Formula	Case	Theory	Remark	Vertical distance between the topmost and bottommost atoms [Å]	Height of the middle anion above the metals' mean [Å]	out-of-plane 2D polarisation (positive upwards) [pC/m]	Vacuum-to-vacuum electrostatic potential step (top minus bottom) [V]
2D α-In₂Se₃-like AlInSeTe₂ with the bottom-to-top atomic sequence Te-Al-Se-In-Te	relaxed from polar initial positions, fourfold metal on the lower side, sixfold on the upper	r²SCAN+rVV10	not checked against measurements	6.69	0.321	-10.14	-1.145
an α-In2Se3-type monolayer of GaInSSe2 (Se-Ga-S-In-Se from the bottom)	relaxed from a polar start, fourfold metal below and sixfold above	r²SCAN+rVV10	not checked against measurements	6.28	0.286	-13.71	-1.548